{"formula": "Li13P4N10Cl3", "sg": "Fm-3m", "xc": "r²SCAN", "elastic modulus c11 [GPa]": 182, "elastic modulus c12 [GPa]": 17.9, "elastic modulus c44 [GPa]": 24.9}